Computed values

film of amorphous Hf0.8La0.2O1.9 on In2AsP by r2SCAN with hybrid band edges (remark: a learned potential made the glass; this method failed its lab check) → conduction band offset (barrier for electrons) 3.024 eV, valence band offset (barrier for holes) 2.449 eV
LiPb(11-20) deposited on rhombohedral GeTe(11-20) by r2SCAN+rVV10 → shortest distance across the interface 2.67 Å, interfacial dipole -0.65 eV
Ca3SnO(110) with a hexagonal CdSe(11-20) overlayer by r2SCAN+rVV10 with HSE06 band edges → valence band offset of CdSe with respect to Ca3SnO -1.95 eV, conduction band offset of CdSe with respect to Ca3SnO -0.73 eV
Fm-3m Ag(111) on Cmcm Ta3N5(001) by r2SCAN+rVV10 with HSE06 band edges (remark: this method failed a lab check: a barrier's change between two metals on one substrate) → n-type barrier height 0.64 eV, p-type barrier height 1.59 eV
TiAl(101) coating on rock salt-type CaO(001) by r2SCAN+rVV10 → interlayer distance at the interface 2.43 Å
interface of Sr0.5Pb0.5TiO3 with LaAl0.75Lu0.25O3, (001) orientation, at the in-plane lattice constant of SrTiO3 by a dielectric-dependent hybrid + spin-orbit coupling → valence band offset of Sr0.5Pb0.5TiO3 with respect to LaAl0.75Lu0.25O3 0.803 eV, calculated bandgap of Sr0.5Pb0.5TiO3 2.535 eV, calculated bandgap of LaAl0.75Lu0.25O3 6.045 eV
V(110) coating on rhombohedral perovskite-type LaAlO3(10−10) by r2SCAN+rVV10 (remark: the interface didn't stay intact; this method failed a lab check: a work of adhesion's change between two substrates) → W_sep 2.17 J/m2, work of adhesion (capped at twice the metal surface energy) 2.17 J/m2, Young contact angle θY 105 degrees
film of amorphous Si0.6Hf0.4O1.45N0.36 on ML WS2 by r2SCAN with hybrid band edges (remark: a learned potential made the glass; this method failed its lab check) → conduction band offset (barrier for electrons) 1.906 eV, valence band offset (barrier for holes) 2.307 eV